DFT results

compound & system & theory & remark & result \\
\hline
bare TiN(100) surface & reaction LaCp3 → C15H14La* + H* (by C-H scission, on the surface's metal atoms; LaCp3 = tris(cyclopentadienyl)lanthanum) at a full inhibitor layer of aniline (bound by aniline → C6H6N* + ½ H2; 4.5 per nm²), simulation cell cross-section 1.78 nm² & rev-vdW-DF2//r²SCAN+rVV10 & not checked against measurements; other bonds change too & ΔE‡ relative to the separated reactants 2.42 eV; change in transition-state energy due to the inhibitor (inhibited − uninhibited, most favorable site on each) 2.22 eV; reaction energy to the adsorbed products, relative to the separated reactants 2.37 eV \\
amorphous HfO$_2$ with 6.7 OH/nm² & reaction Hf(NMe2)4 → HfC8H24N4(H)* (in which the surface's O-H bond parts, with what it took from the surface in brackets; Hf(NMe2)4 = tetrakis(dimethylamido)hafnium) at a full inhibitor layer of isopropanol (bound by iPrOH + OH* → C3H7O* + H2O; 5.0 per nm²), lateral cell area 1.19 nm², under 10 Pa of gas & transition-state theory on HSE06-D3(BJ)//r²SCAN+rVV10 & not checked against measurements; a product has no bond to the surface, and might desorb; one patch of a glass that a learned potential made; with estimated vibrations & decadic logarithm of the reverse reaction rate constant, k in s⁻¹, at 250 °C 8.5 \\
bare W(110) & HfCl4 adsorbed on a full inhibitor layer of imidazole (bound by imidazole → C3H3N2* + ½ H2; 6.1 per nm²), less one molecule per cell,, 1.48 nm² cell & r²SCAN+rVV10 & not checked against measurements; the inhibitors move aside, over an unknown barrier & molecular adsorption energy (negative if bound) -1.46 eV \\
clean Ru(0001) & reaction Al(iBu)3 → Al(iBu)2* + iBu* (Al(iBu)3 = triisobutylaluminium) at a full inhibitor layer of aniline (bound by aniline → C6H6N* + ½ H2; 1.9 per nm²), less one molecule per cell,, simulation cell cross-section 1.57 nm² & r²SCAN+rVV10 & not checked against measurements & reaction energy to the adsorbed products, relative to the separated reactants -2.85 eV \\
Si-H-terminated α-cristobalite SiO$_2$(101) (4.9 groups/nm²) & reaction Si-H* + Hf(MeCp)2Me(OMe) → Si-OMe* + HfH(MeCp)2Me (Hf(MeCp)2Me(OMe) = methoxo(methyl)bis(methylcyclopentadienyl)hafnium), lateral cell area 1.63 nm², under 10 Pa of gas & transition-state theory on rev-vdW-DF2//r²SCAN+rVV10 & this method missed its lab check on sticking probabilities; a lower path may exist & Arrhenius activation energy of the reaction from the adsorbed state at 250 °C 1.23 eV; lg(k/s⁻¹) for the reaction starting from the adsorbed state, 250 °C -1.9; decadic logarithm of the reverse reaction rate constant, k in s⁻¹, at 250 °C 2.4; log10 of the probability of reaction per gas-surface collision at 250 °C -15.8 \\
clean Cu(111) & reaction Ru(chd)(CO)3 → Ru(CO)3* + chd* (Ru(chd)(CO)3 = tricarbonyl(1,3-cyclohexadiene)ruthenium), lateral cell area 0.88 nm², under 10 Pa of gas & transition-state theory on rev-vdW-DF2//r²SCAN+rVV10 & this method missed its lab check on sticking probabilities; a lower path may exist; a lower, reacted state exists; crowded by its periodic images & decadic logarithm of the reverse reaction rate constant, k in s⁻¹, at 250 °C 6.8; log10 of the forward rate per site in s⁻¹ at 250 °C, ignoring the reverse reaction 4.0 \\